Formula; Symmetry; System; Functional; Remark; Principal ¹⁷O hyperfine value (smallest in size) [MHz]; Principal ¹⁷O hyperfine value (middle in size) [MHz]; Principal ¹⁷O hyperfine value (largest in size) [MHz]; Core-polarization part of the isotropic ¹⁷O hyperfine coupling [MHz]
ferroelectric orthorhombic hafnium oxide; -; aluminum–aluminum defect pair (Al_Hf–Al_Hf), charge -1, spin 1/2, about C1 symmetry, nucleus: O with 1 Al at 1.86 Å and 1 Hf at 2.20 Å, with the most spin; HSE06; "this charge is never the stable one; the electron may be partly the host's own"; 64.8; 65.4; -275; 97.2
theta-alumina; C2/m, no. 12; hafnium–vacancy defect pair (Hf_Al–V_O), charge 0, spin 1/2, on the Al site with 6 O at a mean 1.93 Å and the O site with 3 Al at a mean 1.79 Å, about Cs symmetry, nucleus: O with 2 Al at 1.75 to 1.89 Å and 1 Hf at 2.07 Å, 2.07 Å from the atom with the most spin, mean of 2 alike; HSE06; -; 2.66; 2.86; -11.9; 3.39